Computed values

Q: What does r2SCAN give for the beryllium zirconium telluride BeZrTe (P-3m1)?
A: The E_form is -0.52 eV per atom.

Task: estimate the r²SCAN+U result for MgMo3O6 (Pc).
Answer: crystallographic density Dx 5.87 g/cm3 and decomposition energy ΔEd (compound minus competing phases) 57 meV/atom

Q: What does r²SCAN+rVV10 give for SbAs (C2/m)?
A: The crystallographic density Dx is 5.97 g/cm3, the energy of cohesion is 2.91 eV per atom and the Fermi-level density of states is 0.067 per eV per atom.
When SbAs (hexagonal, R-3m) is measured, the density is 6 g/cm³ (298 K).

Task: estimate the HSE06 result for TeO2F2 (I4_1md).
Answer: calculated band-gap energy 2.76 eV

Q: What does r2SCAN give for the strontium calcium scandium oxide SrCaSc2O5 (P2_1/m)?
A: The E_form is -3.52 eV per atom.

Task: estimate the r²SCAN+rVV10 result for the zinc indium chromium sulfide Zn2InCrS5 (Pc).
Answer: E_form -0.91 eV per atom

Q: What does the RPA on the spins' coupling (on r²SCAN+U's orbitals) give for the gallium molybdenum oxide Ga2Mo4O9 (P-3c1)?
A: The energy of antiparallel relative to parallel spins in the random phase approximation is -417 meV per magnetic atom.

Q: What does r2SCAN give for the manganese iron aluminum boride Mn2Fe2AlB4 (Immm)?
A: The net magnetization is 0.00 μ_B/atom.